r2SCAN meta-GGA gives the (100) surface of tetragonal cobalt titanium silicide CoTi2Si2 (P4/mbm) (5.9 Å film) a work function of 4.15 eV.